DFT results

crystal; system; method; remark; ²⁹Si principal hyperfine coupling constant (smallest in magnitude) [MHz]; ²⁹Si principal hyperfine coupling constant (intermediate in magnitude) [MHz]; largest-magnitude principal value of the ²⁹Si hyperfine tensor [MHz]
diamond cubic Si; (Ag_{Si}–H_{i}) defect complex, charge -1, spin 1/2, about Cs symmetry, nucleus: Si with 3 Si at 2.32 to 2.36 Å and 1 Ag at 2.46 Å, with the most spin, mean of 2 alike; HSE; "not fully relaxed; the isotropic part lacks core polarization"; -109; -110; -187
beta-Si3N4; Ta_{Si}, charge 0, spin 1/2, about Cs symmetry, nucleus: Si with 4 N at 1.70 to 1.73 Å, 3.2 Å from the atom with the most spin; HSE; the isotropic part lacks core polarization; -27.2; -27.4; -33.3